[r²SCAN] AgTa3O8 (space group Ibam) (remark: without LO-TO splitting): highest zone-center phonon = 863 cm-1
[r²SCAN] SrCuCr2O8 (space group P-1): vibrational free energy (50 K) = 72 meV/atom, vibrational free energy (100 K) = 70 meV/atom, vibrational free energy (200 K) = 59 meV/atom, vibrational free energy (298 K) = 40 meV/atom, vibrational free energy (600 K) = -53 meV/atom, vibrational free energy (1000 K) = -230 meV/atom